First-principles data

a mean-field microkinetic model on r2SCAN+rVV10//rev-vdW-DF2 (worse than guessing on published processes) run on thermal atomic layer deposition of NiSi on the Ni/Si-terminated NiSi(111) surface using Ni(iPr-DAD)2 followed by SiH₃Cl, doses: 10 Pa for 2 s then 100 Pa for 10 s, with 5 s purges, iPr-dad: 1,4-diisopropyl-1,4-diazabutadiene (remark: this model missed its lab check; growth from the precursor alone may be false; the model has no sink for the precursor's carbon, so any that stays limits growth; no growth of NiSi, with solid C favoured; that may be false, as this functional puts deposition too far uphill; not yet steady) finished: net areal density of Ni atoms added per cycle at 200 °C = 0.00 atoms/nm², net areal density of Si atoms added per cycle at 200 °C = 0.00 atoms/nm²
a mean-field microkinetic model on rev-vdW-DF2 (worse than guessing on published processes) run on thermal ALD of Ni2Si on Ni-terminated δ-Ni2Si(100) (axes b < a < c) from Ni(dmap)2, then SiH4, doses: 10 Pa for 2 s then 100 Pa for 10 s, with 5 s purges, dmap: 1-dimethylamino-2-propoxide (remark: this model missed its lab check; growth from the precursor alone may be false; the model has no sink for the precursor's carbon, so any that stays limits growth; saturation is unsure, as dense layers rebuild the surface; no growth of Ni2Si, with solid SiO2 favoured; that may be false, as this functional puts deposition too far uphill) finished: net areal density of Ni atoms added per cycle at 100 °C = 0.00 atoms/nm², net areal density of Si atoms added per cycle at 100 °C = 0.00 atoms/nm², net areal density of Ni atoms added per cycle at 200 °C = 0.011 atoms/nm², net areal density of Si atoms added per cycle at 200 °C = 0.022 atoms/nm², net areal density of Ni atoms added per cycle at 300 °C = 0.00 atoms/nm², net areal density of Si atoms added per cycle at 300 °C = 0.00 atoms/nm²
a mean-field microkinetic model on r2SCAN+rVV10//rev-vdW-DF2 (worse than guessing on published processes) run on thermal ALD of NiSi2 on Si-terminated NiSi2(111) from NiCp2, then SiH4, doses: 10 Pa for 2 s then 100 Pa for 10 s, with 5 s purges (remark: this model missed its lab check; growth from the precursor alone may be false; the model has no sink for the precursor's carbon, so any that stays limits growth; no growth of NiSi2; that may be false, as this functional puts deposition too far uphill; not yet steady) finished: net areal density of Ni atoms added per cycle at 100 °C = 0.013 atoms/nm², net areal density of Si atoms added per cycle at 100 °C = 0.013 atoms/nm²